DFT results

Compound, Theory, Result
cubic Ca4Al6O13 (100) on a cubic Si (100) substrate, r2SCAN+rVV10, minimum interfacial distance 1.67 Å; interface dipole barrier -2.96 eV
cubic LaB6 (111) on a cubic SrCl2 (111) substrate, r2SCAN+rVV10, minimum interfacial distance 3.16 Å; interface dipole barrier 0.0764 eV
tetragonal Nb5Se4 (100) on an orthorhombic AlGaN2 (010) [wurtzite (10-10)] substrate, r2SCAN+rVV10, minimum interfacial distance 1.98 Å; interface dipole barrier -0.169 eV
P6/mmm LaGa2(0001) on Fm-3m BaF2(111), r2SCAN+rVV10, minimum interfacial distance 2.48 Å; interface dipole barrier 2.25 eV
P63/mcm Mn5Ge3(0001) on P63/mmc InSe(0001), r2SCAN+rVV10, minimum interfacial distance 2.58 Å; interface dipole barrier -1.49 eV
orthorhombic NiSi (001) on a trigonal GeO2 (10-10) substrate, r2SCAN+rVV10, minimum interfacial distance 1.63 Å
P6/mmm LaZn5(10-10) on P-4m2 Ga2AsP(001) [zincblende (100)], r2SCAN+rVV10, minimum interfacial distance 2.32 Å; interface dipole barrier -1.35 eV
hexagonal LaCu2 (10-11) on a hexagonal AlN (10-10) substrate, r2SCAN+rVV10, minimum interfacial distance 1.96 Å; interface dipole barrier -0.751 eV
cubic PrCd (100) on a cubic LiF (100) substrate, r2SCAN+rVV10, minimum interfacial distance 2.75 Å; interface dipole barrier 1.75 eV
P3121 B2O3(01-11) on P4mm PbTiO3(210), r2SCAN+rVV10, minimum interfacial distance 1.46 Å; interface dipole barrier 1.97 eV
hexagonal LaCu2 (10-11) on a cubic FeSi (100) substrate, r2SCAN+rVV10, minimum interfacial distance 2.25 Å; interface dipole barrier -1.52 eV
hexagonal LiPd (10-10) on a rhombohedral InSe (0001) substrate, r2SCAN+rVV10, minimum interfacial distance 2.42 Å; interface dipole barrier 0.0582 eV
P63/mcm Ti5Si3(10-10) on F-43m BeSe(110), r2SCAN+rVV10, minimum interfacial distance 2.38 Å; interface dipole barrier -0.411 eV
"cubic PtIn2 (111) on a hexagonal Si3N4 (10-10) substrate, lattice match 2", r2SCAN+rVV10, minimum interfacial distance 2.12 Å; interface dipole barrier -2.28 eV
"P-6m2 WC(10-10) on Ia-3 In2O3(110), fit 2", r2SCAN+rVV10, minimum interfacial distance 1.38 Å; interface dipole barrier 1.32 eV
rhombohedral Bi3Se4 (0001) on a tetragonal BiOF (001) substrate, r2SCAN+rVV10, minimum interfacial distance 3.20 Å; interface dipole barrier -0.163 eV
cubic Pt (111) on a trigonal HfS2 (0001) substrate, r2SCAN+rVV10, minimum interfacial distance 2.34 Å; interface dipole barrier 0.532 eV
"hexagonal Ti (0001) on a tetragonal HfO2 (100) substrate, lattice match 4", r2SCAN+rVV10, minimum interfacial distance 1.98 Å; interface dipole barrier 2.77 eV
cubic CoAl (110) on a trigonal Li2ZrF6 (10-10) substrate, r2SCAN+rVV10, minimum interfacial distance 2.66 Å; interface dipole barrier 0.684 eV
tetragonal IrO2 (110) on a cubic CaS (100) substrate, r2SCAN+rVV10, minimum interfacial distance 2.20 Å; interface dipole barrier 2.14 eV
Fm-3m CaS(100) on Fd-3m Ge(100), r2SCAN+rVV10, minimum interfacial distance 2.51 Å; interface dipole barrier -1.85 eV
"hexagonal Co (0001) on a cubic AlSb (100) substrate, lattice match 4", r2SCAN+rVV10, minimum interfacial distance 2.40 Å; interface dipole barrier -0.103 eV
hexagonal Hf (0001) on a cubic SiC2N4 (111) substrate, r2SCAN+rVV10, minimum interfacial distance 2.06 Å
tetragonal TaMoN (001) on a hexagonal AlN (10-10) substrate, r2SCAN+rVV10, minimum interfacial distance 2.27 Å; interface dipole barrier -1.13 eV